Simulation summary

## AgInSn (P2/m), neutral In vacancy, 24-atom cell
r2SCAN+rVV10 results
electronic DOS in a window of about ±0.4 eV centered on the Fermi energy: 0.372 states/eV per atom

## Ge6C (R3m), neutral Ge vacancy defect (Vac_{Ge}) (site 2 of 12), 42 atoms per supercell
DFT-r2SCAN results
electronic DOS in a window of about ±0.4 eV centered on the Fermi energy: 0.175 states/eV per atom

## RuAsO4 (I41md), neutral Ru vacancy, 24-atom cell
DFT-r2SCAN results
electronic DOS in a window of about ±0.4 eV centered on the Fermi energy: 0.366 states/eV per atom

## HfAuAg (I4mm), neutral Ag vacancy, 27-atom cell
BEEF-vdW results
electronic DOS in a window of about ±0.4 eV centered on the Fermi energy: 0.550 states/eV per atom

## U3Al2Si3 (I4cm), Nb on the U site (Nb_{U}) (10-fold site), 1 of 12 replaced
PBEsol+SOC results
electronic DOS in a window of about ±0.4 eV centered on the Fermi energy: 1.637 states/eV per atom
max. abs. orbital moment on a single atom: 1.346 Bohr magnetons

## Cr2FePt9 (P4/mmm)
mBEEF results
electronic DOS in a window of about ±0.4 eV centered on the Fermi energy: 0.923 states/eV per atom
near-E_F spin polarization: 35.94 %
largest atomic spin magnetic moment: 3.591 Bohr magnetons

## In3Te4 (R-3m), Rh substituting for In (site 2 of 2), 1 in 12
r2SCAN+rVV10 results
electronic DOS in a window of about ±0.4 eV centered on the Fermi energy: 0.211 states/eV per atom

## YAg7Al5 (C2), Ge substituting for Al (next to 6 Ag and 4 Al), 1 in 10
DFT-PBEsol results
electronic DOS in a window of about ±0.4 eV centered on the Fermi energy: 0.303 states/eV per atom